DFT results

compound & symmetry & theory & result \\
\hline
Be$_{3}$Zn$_{4}$Si$_{3}$O$_{13}$ & P$\bar{4}$3n & DFT (r2SCAN) & K$_{0}$ 145 GPa \\
Ti$_{4}$Sc$_{9}$N$_{14}$ (10$\bar{1}$) surface & P$\bar{1}$ & DFT (r2SCAN) & E$_{surf}$ 1.6 J/m^2 \\